* Si$_{0.5}$Ge$_{0.5}$(100)-(2×1), with one H on each dimer atom, after replacing 3.3 H per nm² by I, removal of one surface atom as GeI(g), A = 1.23 nm² per surface cell: r2SCAN+rVV10 (remark: not checked against measurements; an upper bound; one random arrangement of the alloy) lowest removal energy found among the sites, with any ligands supplied by the surface 5.37 eV
* initially unpassivated iridium (111) surface with bromine adsorbed to an areal density of 7.9 atoms/nm², removal of one surface atom as IrBr(g), A = 0.76 nm² per surface cell: RPBE//r2SCAN+rVV10 (remark: not checked against measurements; an upper bound) lowest removal energy found among the sites, with any ligands supplied by the surface 4.91 eV